Cu2RhLa2 [C2/m, no. 12] / r²SCAN / CIE L* 77 / CIELAB a* 0.00 / b* 4 / colour coordinate C* (CIELAB) 4
Ru4Nb3Hf [Pmmm, no. 47] / r²SCAN / average Bader charge of Hf 1.58 e / average Bader charge of Nb 1.12 e / average Bader charge of Ru -1.24 e
Th2Zn17-type Co17Th2 / r²SCAN / magnetisation μ0M 1.27 T / DOS spin polarization at EF -69 % [experiment: saturation moment per atom = 1.27 μB (Th2Zn17 type, 0 K)]
Ga2SrI4 [C2/m, no. 12] / HSE / calculated Eg^dir 3.03 eV / calculated band gap including spin-orbit coupling 2.93 eV / calculated minimum vertical band gap in the presence of SOC 2.93 eV
Y3Ru2Cu [P4/mmm] / r²SCAN / CIE L* 79 / CIELAB a* -5 / b* 12 / colour coordinate C* (CIELAB) 13
NpRu2 [Fd-3m] / r²SCAN / unscreened Drude plasma frequency ħω_p 3.98 eV / first (lowest) plasmon energy 10.64 eV / quasi-static Q_LSPR (−ε1/ε2) at 633 nm 0.22 / solar absorptance αs (opaque) 33 % / daylight transmission at 10 nm thickness 13 % / average interband contribution to Im(ε) in the 800–2500 nm range 68
MoW2Se2S4 [P3m1, no. 156] / r2SCAN+rVV10 / ΔEf -0.8 eV/atom
AuAgFr2Cl6 [I4/mmm, no. 139] / r2SCAN+rVV10 / energy separation ΔE to the next valence band 0.95 eV
Ir4La8Sr [C2/m, no. 12] / r²SCAN / Drude plasma energy ħΩ_p 1.86 eV / vF,rms 2.40 ×10⁵ m/s / electrical resistivity times electron MFP 37.3 ×10⁻¹⁶ Ω m² / smallest principal plasma frequency 1.54 eV / maximum plasma frequency 2.07 eV / electrical resistivity times electron mean free path (ρ·λ) for transport along the best axis 32.3 ×10⁻¹⁶ Ω m²
RuFe2Mn [F-43m, no. 216] / r²SCAN / calculated bandgap 0.0 eV
Sc2Pd [Fd-3m] / r²SCAN / real part ε1 of the complex permittivity for 633 nm light 3.7 / imaginary part of the dielectric function at 633 nm 18
NiFrO2 [C2/m, no. 12] / HSE / calculated Eg^dir 3.07 eV / calculated band gap including spin-orbit coupling 3.06 eV
SnFeLa3 [Pm-3m, no. 221] / r²SCAN / density of electronic states at εF 0.45 per eV per atom
NpPbCsO6 [Imma, no. 74] / r²SCAN / Np 6d PDOS per atom integrated over occupied states 1.7 / Np 6d-band center vs. VBM (occupied states) -3.27 eV / Np 5f PDOS per atom integrated over occupied states 3.5 / Np 5f-band center vs. VBM (occupied states) -2.07 eV / O 2p PDOS per atom integrated over occupied states 4.6 / O 2p-band center vs. VBM (occupied states) -2.01 eV
Mn4NiCuSe8 [F-43m, no. 216] / r²SCAN / Se 4p PDOS per atom integrated over occupied states 4.7 / occupied Se 4p band centre relative to EF -3.49 eV
AlGaCu2Sr2O7 [Ima2, no. 46] / r²SCAN / average spin moment per Cu atom including induced moments 0.72 μB
CdKRbF4 [I4mm, no. 107] / r²SCAN / ΔE_hull 20 meV/atom / atomisation energy per atom 3.64 eV/atom / crystallographic density Dx 3.97 g cm⁻³
CeAc2CoO6 [P21/c] / r2SCAN+U shifted to the HSE06 gap / lowest photon energy with direct absorption coefficient α_dir ≥ 1 μm⁻¹ 3.77 eV / calculated E_onset − Eg 0.48 eV / lowest photon energy with direct absorption coefficient α_dir ≥ 10 μm⁻¹ 3.92 eV / coefficient of direct absorption for 589 nm light 0.00 per μm / theoretical maximum power conversion efficiency of a 0.5 μm thick solar cell from direct absorption 0.6 %
RbKNa2Br4 [P2/m] / r2SCAN+rVV10 / electron effective mass 0.36 m₀
scheelite-type dysprosium vanadate / r²SCAN / electron effective mass in the ab plane 2.3 m₀ / electron mass parallel to the c-axis 15 m₀
SrPd3Zn9 [C2/m] / r²SCAN / ratio of absorption cross-section to particle volume for a small sphere suspended in water at wavelengths of 400 to 700 nm 22 μm²/μm³ / ratio of absorption cross-section to particle volume for a small sphere suspended in water at wavelengths of 700 to 1350 nm 2.7 μm²/μm³
Pt2IrZr [P4/mmm, no. 123] / r²SCAN / average interband contribution to Im(ε) in the 800–2500 nm range 24
SrCa2Te3 [P-3m1] / r2SCAN+rVV10 / energy separation ΔE to the next valence band 0.00 eV
C15H7F3N2OS [P-1, no. 2] / r2SCAN+rVV10 / shortest C–H distance 1.08 Å / shortest C–N distance 1.16 Å / shortest C–F distance 1.34 Å / shortest C–O distance 1.35 Å / nearest-neighbour C–C distance 1.38 Å / shortest C–S distance 1.78 Å